Formula & Symmetry & Case & Theory & Fe–Se nearest-neighbour bond length for charge +1 [Å] & Iron displacement from the lattice site in the +1 charge state [Å] & Fe–Se nearest-neighbour bond length for charge 0 [Å] & Iron displacement from the lattice site in the 0 charge state [Å] \\
\hline
MgZn$_3$Se$_4$ & P$\bar{4}$3m & point defect Fe$_\text{Mg}$, ordered phase of the alloy & HSE06 & 2.42 & 0.00 & 2.48 & 0.00 \\